Simulation summary

At the rev-vdW-DF2 level, the band of the O-H stretch of weakly hydrogen-bonded OH bonded to Si (the lower in wavenumber of 2 such; one mode per cell) at the reacting site before the step O-HfI3* + H2O → O-HfI2(OH)* + HI (earlier: HfI4 binds at O-H and loses I as HI) on α-cristobalite SiO2(101) with 4.9 single silanols per nm² (1.6 nm² cell) (remark: not checked against measurements) shows an IIR per cell (E ⊥ surface) of 130 km/mol.